Compound; Space group; Case; Method; Result
Sn3Si5; Pmm2; -; PET-OMAD-S (machine-learned potential); lowest zone-centre optic mode frequency (negative when imaginary) 46.22 cm^-1
LuAlH6; R-3m; -; PBEsol; theoretical band gap 1.74 eV
Ni2CuSe6; C2/m; -1% uniaxial strain along [010]; PBEsol+DMFT; "highest long-lived on-site d-electron moment in the paramagnetic (PM) phase 0.064 μ_B; maximum short-time (τ = 0) d-shell moment 1.076 μ_B; mass enhancement m*/m 1.077"
ScHfN; P-6m2; at 7.5 GPa; PET-MAD-S 1.6 (machine-learned potential); mean atomic volume 14.5 A^3/atom